PtNi2Al3 [Cmmm]; rev-vdW-DF2; density of states within about 0.2 eV of the Fermi level 0.384 states/eV per atom